According to r2SCAN+rVV10, monolayer AgAlP2S6 with a CuInP2S6-type structure (undistorted form, cell fixed to the polar phase) (remark: not checked against measurements; it has no polar well) has a ΔE relative to the polar state of -0.01 meV per 10-atom cell.
At the HSE06 on r2SCAN+rVV10 geometries level, monolayer AgLaP2S6 with a CuInP2S6-type structure (undistorted form, cell fixed to the polar phase) (remark: not checked against measurements) shows a ΔE relative to the polar state of 155.84 meV per 10-atom cell.